Computed values

r2SCAN meta-GGA predicts that the (110) surface of Sr2OsH6 (Fm-3m) (10.7 Å film) has a surface formation energy of 0.80 J/m².

PET-MAD-S 1.6 (machine-learned potential) predicts that CdHg3Se3S (R3m) has an average volume per atom of 28.6 Å³/atom.

HISS+SOC predicts that a neutral S monovacancy (next to 3 Ag and 1 Nb) in ordered Ag3Ta0.5Nb0.5S4 (P-4m2) (calculated in a cell of 32 atoms) has a computed largest energy gap near the Fermi level of 2.899 eV and a computed energy gap between occupied and unoccupied states of 2.899 eV.

r2SCAN meta-GGA gives a C atom occupying a N lattice site (next to 5 Sc and 1 Y) in YScN2 (C2/m) (substituted fraction x = 1/16) a unit-cell parameter a of 10.54 Å, a lattice parameter b of 4.742 Å, a c of 9.413 Å, a doped-site bond distance d_avg, averaged over the 6 nearest neighbours of 2.353 Å and a volume change per atom of 0.725 %.